First-principles data

one Zn atom on free-standing pristine monolayer 1T-ZrS2, at the transition state for passing through; r2SCAN+rVV10 (remark: the spin state depends on the k-mesh); Hirshfeld moment of Zn: 0.05 μB; net spin moment: 2 μB
single Zn atom on freestanding 1T-SnS2 monolayer with one S vacancy in the top S layer, relaxed adsorption configuration, approached from below; r2SCAN+rVV10 (remark: the spin state depends on the k-mesh); Hirshfeld moment of Zn: 0.00 μB; net spin moment: 0 μB
single zinc atom on free-standing graphene with a V2(555-777) defect, at the relaxed adatom position; r2SCAN+rVV10 (remark: the spin state depends on the k-mesh); Hirshfeld moment of Zn: 0.00 μB; net spin moment: 0 μB